DD-PBE0 on HSE06 geometries predicts that Al on Ge's site in alpha-quartz GeO2 [P3121] (charge +1, spin 1, about C2 symmetry, nucleus: Ge with 4 O at 1.72 to 1.75 Å, 3.76 Å from the atom with the most spin, mean of 2 alike) has a germanium-73 quadrupole coupling constant (QCC) of 12.0 MHz and a site spin magnetisation (Voronoi-cell integration) of 0.000 electrons.